Simulation summary

Compound, Case, Functional, Remark, Result
hydroxylated m-HfO₂(001) slab with 7.6 bridge-bonded OH per nm² of surface, "C atom (in C9H17N2Zr; bonded to 3 H and N; one of 3 alike) of the adsorbed product of the step O-H* + ZrCp(NMe2)3 → O-Zr(C5H5)(NMe2)2* + HNMe2, surface coverage 0.95 nm⁻²", r2SCAN ΔSCF on r2SCAN+rVV10 geometries, not checked against measurements; the product may have lower forms, core-level C 1s binding-energy shift (relative to C bonded to 3 H and N in gaseous ZrCp(NMe2)3) -0.62 eV; initial-state part of the C 1s shift (relative to C bonded to 3 H and N in gaseous ZrCp(NMe2)3) 0.49 eV; final-state (screening) part of the C 1s shift (relative to C bonded to 3 H and N in gaseous ZrCp(NMe2)3) -1.11 eV
hydroxylated α-Al₂O₃ (0001) facet with bridge-bonded OH at a surface concentration of 15.3/nm², "C atom (in C4H10AlO4; bonded to 3 H and C; one of 2 alike) of the adsorbed product of the step O-AlMe(OiPr)* + O3 → O-Al(OiPr)(OOOMe)* (earlier: AlMe2(OiPr) monomer binds at O-H and loses Me as CH4), surface coverage 0.73 nm⁻²", PBEsol ΔSCF on r2SCAN+rVV10 geometries, not checked against measurements; the product may have lower forms, core-level C 1s binding-energy shift (relative to C bonded to 3 H and C in gaseous AlMe2(OiPr)) -1.31 eV
α-cristobalite SiO₂(101) surface with 4.9 single silanol groups per nm², "C atom (in C9H24N3O3Zr; bonded to 2 H, N and C; one of 2 alike) of the adsorbed product of the step O-Zr(NEtMe)3* + O3 → O-Zr(NEtMe)2(NMeCHMe-OOOH)* (earlier: Zr(NEtMe)4 binds at O-H and loses NEtMe as HNEtMe), surface coverage 0.61 nm⁻²", HSE06 ΔSCF on r2SCAN+rVV10 geometries, not checked against measurements; the product may have lower forms, "core-level C 1s binding-energy shift (relative to C bonded to 2 H, N and C in gaseous Zr(NEtMe)4) -0.08 eV"
SiO₂ layer on the 4H-SiC(1-100) surface, C atom (bonded to 1 C at 1.33 Å and 3 Si at 1.97 to 1.99 Å; bonded to the added C; 0.2 Å into the 4H-SiC from the interface) at interstitial C (charge 0; 1.0 Å into the amorphous SiO2 from the interface) in a stack, HSE06 ΔSCF, atoms' shifts narrowly missed their lab check; one small model of the interface; includes a wider rearrangement of the stack; atoms move off their sites, core-level C 1s binding-energy shift (relative to the same atom without the defect) 0.79 eV
"Ru(0001)-p(2×2)-O (θ = 1/4, hcp sites)", "C atom (bonded to 3 H and C; one of 12 alike) of intact adsorbed Hf(OtBu)4, surface coverage 0.57 nm⁻²", PBEsol ΔSCF on r2SCAN+rVV10 geometries, not checked against measurements; a bond of the surface opens, "core-level C 1s binding-energy shift (relative to C bonded to 3 H and C in gaseous Hf(OtBu)4, after adding the adsorbate-free surface's work function) -0.13 eV"
bare monoclinic ZrO2(-111), "C atom (bonded to 3 H and C; one of 4 alike) of intact adsorbed SiH2(NEt2)2, coverage 0.75 per nm²", HSE06 ΔSCF on r2SCAN+rVV10 geometries, not checked against measurements, core-level C 1s binding-energy shift (relative to C bonded to 3 H and C in gaseous SiH2(NEt2)2) -0.43 eV
bare β-Si3N4(0001), "C atom (bonded to H, 2 C and Pt; one of 2 alike) of intact adsorbed Pt(MeCp)Me3, coverage 0.67 per nm²", PBEsol ΔSCF on r2SCAN+rVV10 geometries, "not checked against measurements; the surface is metastable, as it has a lower form; partly dissociated, with a bond stretched by over 18%; at best metastable, as a reacted form is lower", "core-level C 1s binding-energy shift (relative to C bonded to H, 2 C and Pt in gaseous Pt(MeCp)Me3, a mean over 2 such atoms) -0.01 eV"